Computed values

* Si dangling bond (backed by three N) with P in place of the Si near the interface of Si3N4 on the polar faces of GaN, 1.0 Å into amorphous Si3N4 from interface 2 (N face, (000-1), of GaN): hybrid DFT (HSE06) (remark: one site in one model; this method missed its lab check) P-31 Fermi contact hyperfine constant A_iso of the most spin-polarized atom, charge state -1 103.0 MHz
* clean Ru(0001), reaction Hf(NEtMe)4 → Hf(NEtMe)3* + NEtMe* (Hf(NEtMe)4 = tetrakis(ethylmethylamido)hafnium), cell footprint 1.01 nm²: r²SCAN+rVV10 (remark: this method missed its lab check on barriers; crowded by its periodic images) activation energy from the adsorbed state 0.78 eV, TS energy relative to separated reactants -3.09 eV
* TiN (Fm-3m), [210] tensile deformation with full transverse and shear relaxation: DFT (r2SCAN) (remark: past the first instability in r2SCAN) minimum Ti–N distance at maximum stress among atoms that are neighbors in the unstrained crystal 2.07 Å, d_max(Ti–N) at peak stress over pairs that are neighbors at zero strain 2.38 Å
* monoclinic HfO2 (P21/c), complex of a native O interstitial and a native O interstitial, charge +1, spin 1/2, about C1 symmetry, nucleus: O with 1 O at 1.37 Å and 3 Hf at 2.21 to 2.82 Å, part of the defect and with the most spin: hybrid DFT (HSE06) (remark: the sign means little, as η is near 1) ¹⁷O nuclear quadrupole coupling e²Qq/h 14.3 MHz, nuclear quadrupole coupling asymmetry η 0.93
* reduced-density amorphous InGaZnO4 (ρ = 5.53 g cm⁻³), In atom (neighbours O at 2.07, 2.07, 2.08 and 2.10 Å; nearest metal Zn at 3.09 Å; 2.3 Å from the defect) at an O vacancy holding one H (charge 0; as H on metal; the missing O was bonded to 3 In and 1 Ga; nearest metals In at 1.9 Å, Zn at 2.1 Å, In at 2.3 Å, Ga at 3.0 Å and Ga at 3.5 Å): LAK on r²SCAN geometries (remark: not checked against measurements; a learned potential made the glass; the isotropic part lacks core polarization; this form is never the stable one in HSE06) A_iso(¹¹⁵In) 400 MHz, ¹¹⁵In HFCC (smallest-magnitude principal component) 390 MHz, second-strongest principal hyperfine coupling to the indium-115 nucleus 393 MHz, ¹¹⁵In hyperfine interaction along the principal axis of strongest coupling 417 MHz
* Be/Sn co-substituted wurtzite GaN with cation-site fractions of 8.33% Be and 8.33% Sn, zero pressure, one Ga40Be4Sn4N48 SQS: DFT (PBEsol) (remark: not checked against measurements) squared thickness-mode coupling factor k_t² 1.6 %
* splitting of Mo(OH)Cl4* into MoCl4* and OH* on the Mo3Si(110) surface with silicon as the outermost layer: harmonic transition-state theory on r²SCAN+rVV10//rev-vdW-DF2 (remark: the same calculation in rev-vdW-DF2 missed its lab check on barriers) log₁₀ of the forward rate constant k_f (s⁻¹) at 200 °C 8.7, log₁₀ of the forward rate constant k_f (s⁻¹) at 300 °C 9.5, log₁₀ of the forward rate constant k_f (s⁻¹) at 400 °C 10.0, log10 of the reverse reaction rate per site in s⁻¹ at unit coverages and 300 °C 9.2
* hydrogen interstitial defect in a-Ga-Zn-O, Ga/Zn = 1/1, model 4 (162 atoms/cell), Fermi level at E_C, reservoir ½H2: DFT (r2SCAN) (remark: a learned potential made the glass; not checked against measurements) formation energy of the most favorable site in the +1 charge state -0.62 eV, minimum E_form over sites (q = -1, non-hydride structures omitted at q = -1) 0.36 eV
* α-cristobalite SiO2(101) with 4.9 single Si-OH groups per nm², reaction O-H* + BCl3 → O-BCl2* + HCl (first ligand exchange), cell cross-section 1.63 nm² parallel to the surface: r²SCAN+rVV10 change in the pre-reaction adsorption energy on including ZPE 0.04 eV
* zinc-blende AlAs (F-43m), interstitial B, in the lowest form on its migration path: hybrid DFT (HSE06) (remark: a rival form or path lies close; not checked against measurements) relaxation volume of the defect with charge +1, electron chemical potential at the VBM 19.3 Å3, relaxation volume of the defect with charge +1, electron chemical potential at the CBM 15.9 Å3
* amorphous Ga-Zn oxide (Ga:Zn = 1:5), O atom (bonded to 1 Ga and 3 Zn; 2.83 Å from the defect) at an O vacancy (charge 0; the missing O was bonded to 1 Ga and 2 Zn; nearest metals Ga at 1.6 Å, Zn at 1.6 Å, Zn at 1.7 Å, Zn at 3.2 Å and Ga at 3.3 Å): LAK on r²SCAN geometries (remark: such values missed their lab check; a learned potential made the glass) ¹⁷O C_Q -1.53 MHz
* hydroxyl-terminated α-Al2O3(0001) at a bridging OH coverage of 15.3 nm⁻², surface O atom (bonded to H and Al, and to Nb of the adsorbate; donating 2 H bonds to O; 0.4 Å above the adsorbate-free surface's top heavy atom) beside intact adsorbed NbF5, surface coverage 0.73 nm⁻²: r²SCAN ΔSCF on r²SCAN+rVV10 geometries (remark: its lab check passed, but had no case like this; a bond of the surface opens) O 1s BE (vs. E_vac of the adsorbate-free surface, one-point calibration to experiment) 536.37 eV, O 1s core-level shift with respect to the substrate line 2.13 eV, initial-state component of the O 1s binding energy shift with respect to the substrate line 1.97 eV, O 1s core-level shift from the substrate line (final-state part only) 0.16 eV
* a 5-layer stack of MoS2 in AbA BcB CbC AcA CbC stacking, sites lettered from the bottom, anions in capitals: HSE06 on r²SCAN+rVV10 geometries (remark: not checked against measurements) calculated E_gap 1.50 eV
* additional strontium atom in the amorphous InGaZnO4 matrix, charge state q = +2, electron chemical potential at midgap, average over the cells' most stable sites: DFT (r2SCAN) (remark: not checked against measurements; a learned potential made the glass) dissolution energy relative to bulk Sr -5.79 eV, insertion energy relative to an isolated Sr atom -7.62 eV
* a Si dangling bond (backed by three Si) with added H near the interface of Al2O3 on Si(001), 0.6 Å into the Si from interface 2, the lower (001) face of Si against Al2O3: DFT (r2SCAN) (remark: one site in one model; shallow levels aren't counted; a lower structure may be missing) most stable charge state over the full Si bandgap 0.00 e
* gaseous CoCl2(C2H4), name: dichloro(ethylene)cobalt: PBE0-D3(BJ)//ωB97X-D3(BJ) (remark: not checked against measurements) IP_vert 9.44 eV, electron affinity at the fixed neutral geometry 1.93 eV, EA_adiab 2.52 eV, vertical photodetachment energy of the anion 3.00 eV